According to r2SCAN+rVV10, SiMe3(NHSiMe3) adsorbed on bare Ta(110) (coverage 0.81 per nm², intact) has a deformation energy of the surface of 0.52 eV, a deformation energy of the adsorbate of 0.61 eV, an interaction energy of the deformed adsorbate and surface of -2.01 eV and a nonlocal dispersion term of the adsorption energy of -0.77 eV. At the HSE06-D3(BJ)//r2SCAN+rVV10 with a ωB97M-V cluster correction level, the reaction SiH3(g) + H* → SiH4(g) (abstraction by a radical) at a surface Si atom on Si(111):H (1.15 nm² cell) (remark: not checked against measurements) shows an adsorption energy before reaction (negative if bound) of -0.18 eV, a reaction energy (from the separated reactants to the separated products) of -0.58 eV, a reaction energy (from the separated reactants to the adsorbed products, before desorption) of -0.77 eV and a desorption energy of the gaseous product of 0.19 eV. According to r2SCAN+rVV10//rev-vdW-DF2, loss of one H atom from adsorbed CH3CCH2 to the surface, forming CH2CCH2* and H*, on Al-terminated RuAl(100) (remark: not checked against measurements) has a reaction energy (each species adsorbed separately) of 0.31 eV. According to transition-state theory on optB88-vdW//r2SCAN+rVV10, the reaction [C2H3O2]* + Mo(PhEt)2 → [C2H3O2]Mo(PhEt)* + PhEt (Mo(PhEt)2 = bis(ethylbenzene)molybdenum) at a full inhibitor layer of acetic acid (bound by AcOH + OH* → C2H3O2* + H2O; 3.4 per nm²) on amorphous SiO2 with 4.1 OH/nm² (1.45 nm² cell, gas at 10 Pa) (remark: not checked against measurements; from a constrained structure, not a true saddle; one patch of a glass that a learned potential made; the slab has a lower form; with estimated vibrations) has a Arrhenius activation energy of the reaction from the adsorbed state (250 °C) of 1.99 eV, a log10 of the rate constant of the reaction from the adsorbed state in s⁻¹ (250 °C) of -6.5, a log10 of the reverse rate constant in s⁻¹ (250 °C) of 3.4 and a log10 of the reaction probability per collision (250 °C) of -16.6. At the ωB97M-V//ωB97X-D3(BJ) level, the gas-phase dissociation Ni(CO)3(SMe2)⁺ → Ni(CO)3 + Me2S⁺ (remark: not checked against measurements; the double hybrid and the other functionals disagree) shows a dissociation energy at 0 K of 2.50 eV. At the HSE06 on r2SCAN geometries level, an O atom (bonded to 1 In, 1 Ga and 1 Zn at 1.81 to 2.06 Å) in low-density non-crystalline InGaZnO4 (mass density 4.75 g/cm³) (defect-free, quenched sample 6) (remark: such values missed their lab check; a learned potential made the glass) shows a quadrupole coupling C_Q of ¹⁷O of 6.59 MHz. According to transition-state theory on rev-vdW-DF2//r2SCAN+rVV10 (no better than guessing on published processes), the initial uptake of tricarbonyl(trimethylenemethane)ruthenium with no inhibitor on Si0.5Ge0.5(100)-(2×1), with one H on each dimer atom versus amorphous SiO2 with 4.1 OH per nm² (precursor at 10 Pa) (remark: this method missed its lab check on sticking probabilities; first steps on ideal surfaces, not a film's selectivity; one patch of a glass that a learned potential made; the limits are for a further step that takes 1 s or no time; the reference surface relaxed to a lower form; the slab has a lower form; this approach missed its lab check on selectivity; uptake on H-terminated SiGe is rough) has a lower limit of log10 of the uptake rate on H-terminated SiGe over that on SiO2 (250 °C) of -7.1, a lower limit of log10 of the uptake rate on H-terminated SiGe over that on SiO2 (350 °C) of -5.8, a upper limit of log10 of the uptake rate on H-terminated SiGe over that on SiO2 (250 °C) of -4.7 and a upper limit of log10 of the uptake rate on H-terminated SiGe over that on SiO2 (350 °C) of -1.8. According to r2SCAN ΔSCF on r2SCAN+rVV10 geometries, a surface Hf atom (bonded to 6 O, and to O of the adsorbate; 3.2 Å below the adsorbate-free surface's top heavy atom) beside reacted MeSO3H (split into CH3O3S (on Hf) and H (on O)) on amorphous HfO2 with 6.7 OH groups/nm² (coverage 0.84 per nm²) (remark: its lab check passed, but had no case like this; one small patch, and a learned potential made the glass; its calibration, in a metal, may not carry over; other products may be lower; less sure for a transition metal in a compound) has a core-level Hf 4f7/2 binding energy (from the vacuum level of the adsorbate-free surface, calibrated to one measured line) of 20.87 eV.